amorphous Ga$_2$O$_3$ (a-Ga$_2$O$_3$), Ga atom (bonded to 5 O; to 4 O without the defect; 3.81 Å from the defect) at an O vacancy holding two H (charge 0; as two H on metals; the missing O was bonded to 3 Ga; nearest metals Ga at 1.7 Å, Ga at 2.1 Å, Ga at 2.9 Å, Ga at 3.2 Å and Ga at 3.5 Å) | r2SCAN (remark: such values missed their lab check; a learned potential made the glass) | ⁷¹Ga quadrupole coupling C_Q (eQV_zz/h) -26.6 MHz | electric-field-gradient (EFG) asymmetry η 0.43
amorphous gallium zinc oxide with an atomic Ga:Zn ratio of 2:1, Ga atom (with a share of the trapped electrons; neighbours O at 1.84, 1.95 and 2.07 Å; nearest metal Ga at 2.64 Å; 1.54 Å from the defect) at an O vacancy (charge 0; the missing O was bonded to 3 Ga; nearest metals Ga at 1.4 Å, Ga at 1.5 Å, Ga at 2.8 Å, Ga at 3.4 Å and Ga at 3.6 Å) | LAK on r2SCAN geometries (remark: such values missed their lab check; a learned potential made the glass; includes a lasting rearrangement of the glass; the sign means little, as η is near 1) | ⁷¹Ga quadrupole coupling C_Q (eQV_zz/h) 24.8 MHz | electric-field-gradient (EFG) asymmetry η 0.94
amorphous gallium zinc oxide with an atomic Ga:Zn ratio of 5:1, Ga atom (bonded to 5 O; 3.57 Å from the defect) at an O vacancy holding one H (charge -1; as H on metal; the missing O was bonded to 2 Ga and 1 Zn; nearest metals Ga at 1.6 Å, Ga at 1.6 Å, Zn at 2.3 Å, Ga at 2.9 Å and Ga at 3.1 Å) | LAK on r2SCAN geometries (remark: such values missed their lab check; a learned potential made the glass; metals trap two of the electrons; the sign means little, as η is near 1) | ⁷¹Ga quadrupole coupling C_Q (eQV_zz/h) 11.2 MHz
amorphous gallium zinc oxide with an atomic Ga:Zn ratio of 1:1, Ga atom (bonded to 4 O; 3.66 Å from the defect) at interstitial H (charge -1; as H on metal; nearest metals Zn at 1.6 Å, Zn at 1.6 Å, Ga at 2.7 Å, Ga at 3.0 Å and Ga at 3.4 Å) | LAK on r2SCAN geometries (remark: such values missed their lab check; a learned potential made the glass; usually not the lowest form at this charge; includes a lasting rearrangement of the glass) | ⁷¹Ga quadrupole coupling C_Q (eQV_zz/h) -17.4 MHz
a-InGaZnO (In:Ga:Zn = 2:1:2), Ga atom (bonded to 4 O at 1.82 to 1.88 Å) (the lower in coupling of 2 such), defect-free, quenched sample 5 | LAK on r2SCAN geometries (remark: such values missed their lab check; a learned potential made the glass) | ⁷¹Ga quadrupole coupling C_Q (eQV_zz/h) 15.8 MHz
low-density amorphous InGaZnO$_4$ (5.24 g/cm³), Ga atom (bonded to 4 O; 3.99 Å from the defect) at an O vacancy with one H 2.8 Å away (charge -1; as H on metal; the missing O was bonded to 2 Ga and 2 Zn; the metals nearest to the vacant site are Ga at 1.5 Å, Ga at 1.6 Å, Zn at 2.5 Å, Zn at 2.8 Å and Ga at 3.6 Å) | HSE06 on r2SCAN geometries (remark: such values missed their lab check; a learned potential made the glass; metals trap two of the electrons, and in HSE06 such forms are almost never as stable as charge +1) | ⁷¹Ga quadrupole coupling C_Q (eQV_zz/h) 20.8 MHz
amorphous indium gallium oxide with an atomic In:Ga ratio of 1:5, Ga atom (bonded to 4 O; 2.49 Å from the defect) at an O vacancy holding one H (charge -1; as H on metal; the missing O was bonded to 1 In and 2 Ga; nearest metals Ga at 1.7 Å, In at 1.8 Å, Ga at 2.2 Å, Ga at 3.2 Å and Ga at 3.3 Å) | r2SCAN (remark: such values missed their lab check; a learned potential made the glass; metals trap two of the electrons, and in HSE06 such forms are almost never as stable as charge +1) | ⁷¹Ga quadrupole coupling C_Q (eQV_zz/h) 24.9 MHz | electric-field-gradient (EFG) asymmetry η 0.49
a-InGaZnO (In:Ga:Zn = 3:2:1), Ga atom (bonded to 4 O at 1.84 to 1.94 Å), defect-free, quenched sample 3 | LAK on r2SCAN geometries (remark: such values missed their lab check; a learned potential made the glass) | ⁷¹Ga quadrupole coupling C_Q (eQV_zz/h) 13.4 MHz
a-InGaZnO (In:Ga:Zn = 1:2:1), Ga atom (bonded to 5 O; 3.52 Å from the defect) at interstitial H (charge -1; as H on metal; nearest metals Zn at 1.6 Å, Zn at 1.8 Å, Zn at 2.9 Å, In at 3.3 Å and Ga at 3.5 Å) | LAK on r2SCAN geometries (remark: such values missed their lab check; a learned potential made the glass; usually not the lowest form at this charge; includes a lasting rearrangement of the glass) | ⁷¹Ga quadrupole coupling C_Q (eQV_zz/h) -16.2 MHz
amorphous indium gallium oxide with an atomic In:Ga ratio of 1:2, Ga atom (bonded to 4 O; 2.60 Å from the defect) at an O vacancy (charge +2; the missing O was bonded to 1 In and 2 Ga; nearest metals Ga at 1.8 Å, In at 2.1 Å, Ga at 2.6 Å, Ga at 3.2 Å and In at 3.3 Å) | HSE06 on r2SCAN geometries (remark: such values missed their lab check; a learned potential made the glass; includes a lasting rearrangement of the glass) | ⁷¹Ga quadrupole coupling C_Q (eQV_zz/h) 34.2 MHz
amorphous In-Ga-Zn oxide (In:Ga:Zn = 1:4:1), Ga atom (bonded to 5 O; 3.96 Å from the defect) at an O vacancy (charge +2; the missing O was bonded to 3 Ga; nearest metals Ga at 1.6 Å, Ga at 2.3 Å, Ga at 3.0 Å, Ga at 3.2 Å and Ga at 3.3 Å) | HSE06 on r2SCAN geometries (remark: such values missed their lab check; a learned potential made the glass; includes a lasting rearrangement of the glass) | ⁷¹Ga quadrupole coupling C_Q (eQV_zz/h) -22.5 MHz
a-InGaZnO (In:Ga:Zn = 2:1:3), Ga atom (bonded to 5 O; 2.91 Å from the defect) at an O vacancy (charge 0; the missing O was bonded to 2 In and 1 Zn; nearest metals Zn at 1.3 Å, In at 2.1 Å, In at 2.2 Å, Ga at 2.9 Å and Ga at 3.0 Å) | r2SCAN (remark: such values missed their lab check; a learned potential made the glass) | ⁷¹Ga quadrupole coupling C_Q (eQV_zz/h) 9.4 MHz | electric-field-gradient (EFG) asymmetry η 0.31
amorphous In-Ga oxide (In:Ga = 2:1), Ga atom (bonded to 4 O; 3.10 Å from the defect) at an O vacancy with one H 4.1 Å away (charge -1; as H on metal; the missing O was bonded to 1 In and 2 Ga; the metals nearest to the vacant site are In at 1.6 Å, In at 1.6 Å, In at 2.9 Å, In at 3.2 Å and Ga at 3.5 Å) | HSE06 on r2SCAN geometries (remark: such values missed their lab check; a learned potential made the glass; metals trap two of the electrons, and in HSE06 such forms are almost never as stable as charge +1) | ⁷¹Ga quadrupole coupling C_Q (eQV_zz/h) 16.4 MHz
a-InGaZnO (In:Ga:Zn = 1:1:2), Ga atom (bonded to 4 O; to 5 O without the defect; 2.81 Å from the defect) at interstitial H (charge -1; as a hydroxyl; nearest metals Zn at 2.5 Å, Ga at 2.5 Å, Zn at 2.6 Å, Ga at 2.7 Å and Zn at 2.8 Å) | LAK on r2SCAN geometries (remark: such values missed their lab check; a learned potential made the glass; metals trap two of the electrons, and in HSE06 such forms are almost never as stable as charge +1; includes a lasting rearrangement of the glass) | ⁷¹Ga quadrupole coupling C_Q (eQV_zz/h) 20.4 MHz
amorphous In-Ga-Zn oxide (In:Ga:Zn = 3:1:2), Ga atom (bonded to 4 O; 3.06 Å from the defect) at interstitial H (charge +1; as a hydroxyl; nearest metals Zn at 2.3 Å, Zn at 2.5 Å, Zn at 2.8 Å, Ga at 3.1 Å and Zn at 3.1 Å) | r2SCAN (remark: such values missed their lab check; a learned potential made the glass) | ⁷¹Ga quadrupole coupling C_Q (eQV_zz/h) 17.5 MHz | electric-field-gradient (EFG) asymmetry η 0.61
amorphous indium gallium oxide with an atomic In:Ga ratio of 1:1, Ga atom (neighbours O at 1.85, 1.88, 1.94 and 1.95 Å; H at 1.77 Å; nearest metal Ga at 2.93 Å; 1.77 Å from the defect) at interstitial H (charge -1; as H on metal; nearest metals Ga at 1.8 Å, In at 2.1 Å, In at 2.3 Å, In at 3.0 Å and Ga at 3.3 Å) | LAK on r2SCAN geometries (remark: such values missed their lab check; a learned potential made the glass; usually not the lowest form at this charge) | ⁷¹Ga quadrupole coupling C_Q (eQV_zz/h) 18.4 MHz | electric-field-gradient (EFG) asymmetry η 0.69